Simulation summary

When the O atom (of those within 4 Å) whose 1s level changes most at an O vacancy (charge +2) in amorphous In-Ga-Zn oxide (In:Ga:Zn = 1:3:2) is calculated with r²SCAN with half a core hole (remark: such values missed their lab check; a learned potential made the glass; some sites include a lasting rearrangement of the glass), the ΔE_onset at the O K absorption edge (same atom, with defect minus without), mean over the 5 sites with 2 Ga + 1 Zn coordination is -0.48 eV, the shift of the onset of the O K-edge absorption (relative to the same atom without the defect, mean over the 3 sites where it's bonded to 3 Ga) is -0.11 eV, the shift of the onset of the O K-edge absorption (relative to the same atom without the defect, mean over the 3 sites where it's bonded to 1 In, 2 Ga and 1 Zn) is 0.34 eV, the mean O K-edge XAS centroid shift over 16 sites, relative to the same atom in the defect-free structure is -0.12 eV, the first-moment (centroid) shift ΔE of the O K-edge absorption versus the same atom in the defect-free host, lowest of 16 sites is -0.78 eV and the highest value over 16 sites of the oxygen K-edge X-ray absorption centroid shift, referenced to the same atom without the defect is 0.47 eV.